Formula  Space group  System  Functional  Result
Cd1 Ga2 S2 Se2  C2, no. 5  -  HSE  calculated minimum direct energy gap 2.79 eV
Ag8Hg8FeSb7Se16  P1  -  r2SCAN+rVV10  net magnetization 0.00 μB/atom
Si1 Sr1  Pnma, no. 62  -  r²SCAN  average vacancy-set energy 1.43 eV
Au3 Rb1 Se2  P-3m1, no. 164  -  r²SCAN  calculated density 7.78 g cm⁻³; E_compound − E_competing phases -23 meV/atom; crystal binding energy relative to isolated atoms 3.18 eV atom⁻¹
Ag2 Ga2 S3 Se1  C2, no. 5  -  the study of doping limits (r2SCAN, against HSE06's band edges)  depth of the n-type pinning level below the bottom of the conduction band 0.525 eV; p-type doping limit relative to the valence band maximum -0.02 eV
Ag1 Ba1 Bi1(0001) surface  P6₃/mmc, no. 194  -  r²SCAN  surface energy σ 0.68 J m⁻²
K2 Se3 Sn1(110) surface  P-1, no. 2  -  r2SCAN+rVV10  surface energy σ 0.22 J m⁻²
Cs1 N2 Ta1(301) surface  I-42d, no. 122  -  r²SCAN  surface energy σ 1.60 J m⁻²
ZnIn2GeN4  Pmn21  -  r²SCAN  calculated energy band gap 0.92 eV
As1 Cd1 Sb1 Sn1  Cc, no. 9  -  r²SCAN  bulk modulus B0 48 GPa
Ni-diopside (CaNiSi₂O₆)  -  neutral missing oxygen atom (v_O), O-rich  r2SCAN+U  defect formation enthalpy ΔHf 5.92 eV
Ga1 Pd1 Sm1  Pnma, no. 62  -  r²SCAN  calculated density 8.91 g cm⁻³; E_compound − E_competing phases -32 meV/atom; DOS(EF) 0.56 per eV per atom
Pb1 S2 Y4(023) surface  Cmcm, no. 63  -  r²SCAN  surface energy σ 0.95 J m⁻²
Br1 Cl1 Sr1  F-43m, no. 216  -  r²SCAN  mean atomic volume 31.2 Å³ per atom
Ba1 Ge1 O6 Te1(11-22) surface  P312, no. 149  -  r²SCAN  surface energy σ 0.88 J m⁻²
Ba12CoRu3O28  P1  -  r²SCAN  mean atomic volume 15.7 Å³ per atom